First-principles data

When SnPbAsS (P4/nmm) is calculated with DFT-r2SCAN, the mass per unit volume is 6.86 g/cm3, the energy above the lowest-energy combination of other phases is 63 meV atom⁻¹, the cohesive energy is 3.28 eV per atom and the total DOS at the Fermi energy is 0.18 per eV per atom.

When RbCrHfF7 (Cmc21) is calculated with r2SCAN+U, the mass per unit volume is 5.01 g/cm3 and the energy above the lowest-energy combination of other phases is 17 meV atom⁻¹.

We ran DFT-r2SCAN on ScBO3 (R32) and found that its mass per unit volume is 3.28 g/cm3, its energy above the lowest-energy combination of other phases is 68 meV atom⁻¹ and its cohesive energy is 6.95 eV per atom. As measured, ScBO3 (calcite type, R-3c) has a density of 3.45 g/cm³.

We ran DFT-r2SCAN on SnLi2S3 (C2/c) and found that its mass per unit volume is 3.47 g/cm3, its energy above the lowest-energy combination of other phases is 8 meV atom⁻¹ and its cohesive energy is 3.59 eV per atom. In the lab, it shows a density of 3.507 g/cm³ (monoclinic, X-ray density).

We ran r2SCAN+rVV10 on Li2C6Te (P-3m1) and found that its mass per unit volume is 2.87 g/cm3, its energy above the lowest-energy combination of other phases is 86 meV atom⁻¹, its cohesive energy is 6.08 eV per atom and its total DOS at the Fermi energy is 0.04 per eV per atom.

When Cu6Lu4S9 (P-1) is calculated with DFT-r2SCAN, the mass per unit volume is 6.39 g/cm3, the energy above the lowest-energy combination of other phases is 17 meV atom⁻¹ and the cohesive energy is 4.87 eV per atom.

We ran vdW-DF3-opt2 on AgAu3O4 (P-1) and found that its mass per unit volume is 10.85 g/cm3 and its energy above the lowest-energy combination of other phases is 18 meV atom⁻¹.

We ran DFT-r2SCAN on BeCu4Ti (R3m) and found that its mass per unit volume is 7.35 g/cm3, its energy above the lowest-energy combination of other phases is 24 meV atom⁻¹, its cohesive energy is 4.11 eV per atom and its total DOS at the Fermi energy is 0.15 per eV per atom.

When Bi8Se9 (R-3m) is calculated with r2SCAN+rVV10, the mass per unit volume is 7.82 g/cm3, the energy above the lowest-energy combination of other phases is 4 meV atom⁻¹, the cohesive energy is 3.01 eV per atom and the total DOS at the Fermi energy is 0.04 per eV per atom.

When Ag2Se (F-43m) is calculated with DFT-PBE, the mass per unit volume is 1.57 g/cm3, the energy above the lowest-energy combination of other phases is 192 meV atom⁻¹ and the cohesive energy is 2.46 eV per atom. Experiment gives Ag2Se (P212121) a cohesive energy of 2.91 eV per atom (heats of formation). Experiment gives Ag2Se (orthorhombic, P212121) a density of 8.2 g/cm³.

When Cs2GeI2Br4 (I4/mmm) is calculated with DFT-r2SCAN, the mass per unit volume is 4.39 g/cm3, the energy above the lowest-energy combination of other phases is 25 meV atom⁻¹ and the cohesive energy is 2.62 eV per atom.

When LiBO2 (Cmc21) is calculated with r2SCAN+rVV10, the mass per unit volume is 2.21 g/cm3, the energy above the lowest-energy combination of other phases is 40 meV atom⁻¹ and the cohesive energy is 5.97 eV per atom. In the lab, LiBO2 (phase not stated) shows a density of 2.18 g/cm³ (298 K, monoclinic).

We ran DFT-PBEsol on AuSr2H6 (I4/mmm) and found that its mass per unit volume is 5.98 g/cm3 and its total DOS at the Fermi energy is 0.10 per eV per atom.

When FeMn2O6 (P42/mnm) is calculated with r2SCAN+U, the mass per unit volume is 5.09 g/cm3 and the energy above the lowest-energy combination of other phases is 82 meV atom⁻¹.

We ran r2SCAN+U on Mn2CoF6 (P2/m) and found that its mass per unit volume is 4.17 g/cm3 and its energy above the lowest-energy combination of other phases is 53 meV atom⁻¹.

We ran DFT-r2SCAN on BaCoN (Pnma) and found that its mass per unit volume is 5.73 g/cm3, its energy above the lowest-energy combination of other phases is -70 meV atom⁻¹, its cohesive energy is 4.40 eV per atom and its total DOS at the Fermi energy is 0.04 per eV per atom.